First-principles data

- K2CdGeSeS3 [Cm, monoclinic]: LDA (remark: doubtful: it includes the strain energy of another functional's geometry) E_mix (ref. K2CdGeSe4 and K2CdGeS4, both I-42m) 4.201 meV/atom